DFT results

At the ωB97M-V//r2SCAN+rVV10 level, the reaction Zr(HCOO)2* + F* + HCOOH(g) → Zr(HCOO)3* + HF(g) at a top Zr atom (originally bonded to 6 F) on ZrF₄(100) in the β phase (1.54 nm² cell) (remark: not checked against measurements) shows an energy of reaction for ligand uptake of -0.52 eV. At the rev-vdW-DF2 level, Sn in place of one W atom in the top plane of the W(100) surface shows a Sn z-coordinate relative to the top atoms of the clean slab (positive towards vacuum) of 0.50 angstrom, a Sn displacement from the ideal lattice site of 0.56 angstrom, a shortest d(Sn–W) of 2.98 angstrom, a Bader charge on Sn of -0.02 e and a maximum host-atom displacement of 0.27 angstrom. According to transition-state theory on rev-vdW-DF2//r2SCAN+rVV10, the reaction Mo(CO)6 → Mo(CO)5* + CO on OH-covered Cu₂O(100) (5.6 bridging OH per nm²), a model for native Cu oxide (1.43 nm² cell, gas at 10 Pa) (remark: this method missed its lab check on sticking probabilities) has a log10 of net reaction events per site per second at 150 °C, disregarding competing reactions of -9.8, a log10 of net reaction events per site per second at 250 °C, disregarding competing reactions of -8.1, a log10 of net reaction events per site per second at 350 °C, disregarding competing reactions of -6.9 and a log10 of net reaction events per site per second at 450 °C, disregarding competing reactions of -6.0. At the r²SCAN level, an extra O atom in amorphous Al60Ti40 (in one cell, at the most stable site, with nearby atoms Ti 1.95, Ti 1.95, Ti 1.98, Ti 2.16, Ti 2.19 Å away) (remark: a learned potential made the glass) shows an ω_min of the three O vibrational modes in the frozen-host approximation of 332 cm⁻¹, a frozen-host O vibrational frequency ν2 (second of three in ascending order) of 466 cm⁻¹ and a highest of the three O vibrational frequencies with host atoms fixed of 570 cm⁻¹.